Simulation summary

GaAlAsSb in R3m, (11-20) surface, 6.3 Å film / DFT (PBEsol) / ionization energy: 4.8 eV
ordered GaP₀.₄As₀.₆ in Cm, no. 8 / DFT (PBEsol) / a: 13.05 Å / lattice parameter b: 3.939 Å / c-axis lattice parameter: 9.647 Å / mass density: 4.887 g/cm3 / mean NN distance: 2.392 Å / conventional unit cell angle β: 119.5 °
B4 magnesia, neutral O vacancy, 36-atom cell, Mg-rich / revTPSS (remark: doubtful: it includes the strain energy of another functional's geometry) / formation energy: 0.8 eV
NiCo₃Si₈ in I4/mmm, no. 139, Ge substitutional on Si, 12.5% Ge / DFT (r2SCAN) (remark: doubtful) / density of states N(E) averaged over approximately E_F ± 0.4 eV: 0.245 states/eV per atom
ordered Be₅Hf₀.₅Zr₀.₅ in P6/mmm, no. 191, neutral Hf antisite on the Be site (site 2 of 3), 36-atom cell / r2SCAN+SOC / density of states N(E) averaged over approximately E_F ± 0.4 eV: 0.254 states/eV per atom
ordered ZnS₀.₅Se₀.₅ (112̄0) in R3m, no. 160, 3.9 Å film / DFT (PBEsol) / surface energy σ: 0.4 J/m2
CaIrS3 in Cmcm / SevenNet-l3i5 (machine-learned potential) / ΔE_f: -0.9 eV/atom
dititanium carbide (Ti₂C) in Fd3̄m, no. 227, (001) facet, 4.3 Å film / DFT-LDA / ionization energy: 4.0 eV
IGZO (InGaZnO₄) in R3m, no. 160, neutral Zn antisite on the In site, 28-atom cell, from the pure elements / MACE-MPA-0 (machine-learned potential) / formation energy: 1.8 eV
Co₉NbTa₂ (0001) in P3̄m1, no. 164, 12.6 Å film / DFT (PBE) / WF: 4.9 eV
δ-gallium(II) selenide, sheet, 3 layers / r2SCAN+D3(BJ) / cleaving energy: 0.3 J/m2
ScAgS₂ (112̄0) in R3m, no. 160, 5.6 Å film / hybrid DFT (HSE06) / computed band gap E_g: 2.8 eV